Computed values

Formula  Symmetry  System  Theory  Remark  Result  expt.
Ir2Rh  Immm  on the lattice of Ir2Ni  DFT (LDA)  -  DOS within ~0.2 eV of E_F 0.833 states/eV per atom; Fermi-surface average of v_F 6.177 10⁵ m/s  -
Mg2PdAg  Fm-3m  -  DFT (r2SCAN)  -  DOS within ~0.2 eV of E_F 0.315 states/eV per atom; Fermi-surface average of v_F 11.38 10⁵ m/s; isotropic shear modulus μ (Hill approximation) 33.08 GPa; isotropic Young's modulus in the Voigt–Reuss–Hill (VRH) scheme 88.10 GPa; C11 107.2 GPa; C12 77.16 GPa  -
RhNbO4  Cmmm  -  DFT (r2SCAN)  -  DOS within ~0.2 eV of E_F 0.142 states/eV per atom  -
dhcp palladium  -  -  DFT (r2SCAN)  doubtful  DOS within ~0.2 eV of E_F 2.093 states/eV per atom; c-axis Drude plasma frequency 4.625 eV  Pd (Fm-3m): plasma energy 6.5 eV (crystalline, Drude fit)